Simulation summary

| compound | space group | case | method | calculated Eg [eV] |
|---|---|---|---|---|
| SrMgPd | Pnma | - | HSE06 | 0.0 |
| Mg₂Cd₃Se₂Te₃(010) surface | Imm2 | 6.7 Å film | HSE06 | 2.3 |
| MgBeSnPbAs₄ | I-4 | - | HSE06 | 0.9 |
| TaPdZn2 | P4/mmm | - | MS-PBEl | 0.0 |